Ta_Ti defect at a depth of 1.0 Å in Si-terminated C49-TiSi$_2$(021), a < c < b setting | BEEF-vdW on rescaled rev-vdW-DF2 geometries (remark: the same calculation in rev-vdW-DF2 missed its lab check on pure metals; the real surface would probably be partly covered by its own adatoms) | Ta_Ti defect formation energy with chemical potentials from solid Ta and solid Ti: 0.48 eV | solute segregation energy (zero at the corresponding site 4.5 Å deep, negative where this site is more stable): -0.07 eV